Zr₆MnIn₂ (P-62m) / r2SCAN / density of states within about 0.4 eV of the Fermi level 1.012 states/eV per atom